Calculated properties

[ωB97M-V/SMD//B3LYP-D4] the aqueous cleavage of the Si-H bond of Si-H on the dimer of a nine-atom cage cut from Si(100) and capped with H (a cluster model of silicon) by F⁻, 3 further explicit waters, etchant at 1 mol/L, associative path (remark: this method missed its lab check; the change with temperature is unreliable; B3LYP-D4 and ωB97M-V disagree, so the saddle may be misplaced; a lower path may exist): Gibbs free energy barrier at 80 °C (largest rise from the reactants or any preceding minimum) = 159.3 kJ/mol, log10 of the Eyring rate constant per bond (s⁻¹) at 80 °C and 1 M etchant = -10.7
[ωB97M-V/SMD//B3LYP-D4] SiH(SiH3)2-H + ClO⁻ reaction (aqueous Si-H oxidation, cluster model of Si), 1 M etchant, +3 explicit H2O, multi-step oxidation (remark: this method missed its lab check; the change with temperature is unreliable): Gibbs free energy barrier at 80 °C (largest rise from the reactants or any preceding minimum) = 108.9 kJ/mol, log10 of the Eyring rate constant per bond (s⁻¹) at 80 °C and 1 M etchant = -3.2